First-principles data

[HSE] NbWMoCo5 in Amm2, neutral W vacancy, 32-atom cell, from the pure elements (remark: doubtful: it includes the strain energy of another functional's geometry): energy of formation = -0.33 eV